Calculated properties

compound  symmetry  system  method  theoretical band gap [eV]  experimental value
(11-20) hexagonal MgB<sub>2</sub> surface  -  7.7 Å film  PBE+D3(BJ)  0.00  bulk MgB2 (P6/mmm): band gap = 0 eV (a metal, no gap)
monoclinic Sn<sub>2</sub>CdMgO<sub>6</sub>  Cm, monoclinic  -  LAK  1.90  -
GaAl2  C2/m  (100) surface, 14.1 Å film  PBEsol  0.00  -
monoclinic Ge<sub>3</sub>SnSi<sub>2</sub>N<sub>8</sub>  Pm, monoclinic  -  r2SCAN  2.51  -